Calculated properties

Ge5S2SeTe2 (010) surface (Cm), 7.9 Å film
functional: DFT-r2SCAN
remark: doubtful: it includes the strain energy of another functional's geometry
surface energy: 0.1 J/m2

Zr4Ir4Cu4AlGa3 (P-43m)
functional: DFT-PBEsol
cell volume per atom: 15 Å³/atom

BaCdAsF (100) surface (P4/nmm), 13.1 Å film
functional: PET-MAD-S 1.6 (machine-learned potential)
surface energy: 0.7 J/m2

MgHf4InN2 (P-6m2), neutral hafnium antisite on the indium site, 32-atom cell
functional: DFT-PBEsol
DOS near EF (about ±0.4 eV): 0.533 states/eV per atom